DFT results

At the DFT-LDA level, SnNa2Cl5F (Cm, #8) (remark: doubtful: it includes the strain energy of another functional's geometry) shows an energy of mixing from Na2SnF6 and Na2SnCl6 in the P-31m structure of 9.180 meV/atom.